{"compound": "monoclinic Sr6Te3Se2S", "space_group": "C2/m, monoclinic", "method": "r2SCAN+rVV10", "linear pressure coefficient of Eg [meV/GPa]": -62.8, "calculated hydrostatic deformation potential of the gap (dE_g/dlnV) [eV]": 2.64, "calculated volume deformation potential of the minimum direct band gap [eV]": 2.44, "K [GPa]": 42.1}
{"compound": "Na2TlRuCl8", "space_group": "P2/m", "method": "r2SCAN+rVV10 shifted to the HSE06 gap", "static refractive index n(0)": 2.05, "high-frequency dielectric constant ε∞": 4.20, "real refractive index (589 nm)": 2.28, "optical birefringence (λ → ∞)": 0.360, "589 nm birefringence": 0.643, "optical absorption edge at 1 μm⁻¹ (direct transitions only) [eV]": 2.16}